First-principles data

Formula & System & Theory & Remark & Result \\
\hline
Ta substituting for Cu at the (211) twin boundary in θ-CuAl2 & substituting on the most open Cu site, one solute atom per 0.74 nm² & r2SCAN & not checked against measurements; a lower, rearranged form isn't counted & E$_{seg}$ relative to a substitutional site in bulk CuAl$_2$ (negative if bound) -0.89 eV \\
Mn-for-Cu substitution at the Al-terminated θ-CuAl$_2$(001)‖TiN(001) coincidence interface & interfacial solute density of one atom per 0.72 nm², 1:4 surface cells in coincidence at 0°, TiN side strained by 0.3% and 0.3% & r2SCAN & not checked against measurements; an idealized interface, with no sites tried inside the TiN & solute segregation energy to the energetically preferred site from a substitutional site in bulk CuAl$_2$ (negative if bound) -0.40 eV \\
Al substituting for Cu at the coincidence interface of Al-terminated θ-CuAl2(001) with Ta-terminated WC-type TaN(0001) & one antisite atom per 1.08 nm², matched at 3:15 surface cells, rotated by 15°, TaN strained by 0.1% and -3.7% & r2SCAN & not checked against measurements; an idealized interface, with no sites tried inside the TaN & solute segregation energy to the energetically preferred site from a substitutional site in bulk CuAl$_2$ (negative if bound) -0.47 eV \\